Computed values

RhF3 [R-3c], interstitial H by r2SCAN with HSE06 band edges -> number of unpaired electrons in the -1 charge state 2
In2S3 [I41/amd], Fe on In's site, site 16h at 0 0.02 0.67 by r2SCAN with HSE06 band edges -> number of unpaired electrons in the -1 charge state 4